crystal	symmetry	system	theory	remark	result
monoclinic AgNaF2	#11	+1% uniaxial strain along [100]	DFT (r2SCAN)	-	volume 13.4 Å³/atom
NaLi2YSb2	P-3m1	-	MACE-MPA-0 (machine-learned potential)	-	bulk modulus 40 GPa
cubic Ra3BaF8	#221	-	optB88-vdW	doubtful: it includes the strain energy of another functional's geometry	formation energy -4.05 eV/atom
cubic NaK2As	#216	-	DFT-PBEsol	-	bulk modulus 19 GPa
rhombohedral SnSr4Se5	#166	-	DFT (r2SCAN)	-	formation energy -1.97 eV/atom
tetragonal ZnSc2Si2	#127	-	DFT (r2SCAN)	-	formation energy -0.72 eV/atom
rhombohedral InCdPSe	#160	-	DFT (LDA)	-	electron effective mass 0.03 m_e
triclinic Bi5SbWO12	#1	+4.5% biaxial strain in the (010) plane, other dimensions held	DFT (r2SCAN)	without LO-TO splitting	highest zone-center phonon 826 cm-1